DFT results

According to r2SCAN, a W atom occupying a Sn lattice site in cassiterite (tin dioxide) (charge +2) has an average partial charge from Bader analysis of 4 oxygen atoms 1.9 Å away from the defect center of -1.19 e, an average partial charge from Bader analysis of 2 oxygen atoms 2.0 Å away from the defect center of -1.21 e, an average partial charge from Bader analysis of 2 tin atoms 3.2 Å away from the defect center of 2.57 e, an average partial charge from Bader analysis of 4 oxygen atoms 3.6 Å away from the defect center of -1.27 e and an average partial charge from Bader analysis of 3 tin atoms 3.7 Å away from the defect center of 2.58 e.
According to LAK on r²SCAN geometries, an O atom (bonded to 2 In and 2 Zn; 3.18 Å from the defect) at interstitial H (charge +1; as a hydroxyl; nearest metals In at 2.6 Å, Zn at 2.7 Å, In at 2.8 Å, Ga at 3.0 Å and In at 3.1 Å) in amorphous InGaZnO4 of low density (5.53 g/cm³) (remark: such values missed their lab check; a learned potential made the glass) has an electric quadrupole coupling constant C_Q of the O-17 nucleus of 1.33 MHz.
At the PBEsol + defect scattering theory level, a B atom occupying a Si lattice site in dinickel silicide (space group Pnma, No. 62) (remark: not checked against measurements) shows a Tr(Δρ_0)/(3c) (c → 0) of 5.42 μΩ cm per at.%.
At the r²SCAN with half a core hole level, an O atom (neighbours Ga at 1.80 Å (which has 4 O), Zn at 1.91 Å (4 O), Zn at 1.95 Å (4 O)) in amorphous In-Ga-Zn oxide (In:Ga:Zn = 1:1:2) (defect-free, quenched sample 2, 1 eV broadening, energy scale calibrated to ZnO's measured peak) (remark: such values missed their lab check; a learned potential made the glass) shows a leading-edge position of the O K-edge XAS at σ_abs = 0.25 Mb of 532.27 eV, an O K-edge XAS centroid (528–548 eV) of 538.98 eV, a location of the 1st of 2 maxima in the O K-edge absorption cross-section of 537.6 eV and a photon energy of O K-edge absorption peak 2 of 2 of 539.7 eV.